Calculated properties

According to GGA-PBEsol, Ca₂Sn₃As (space group Cm) has a formation energy of -0.56 eV per atom.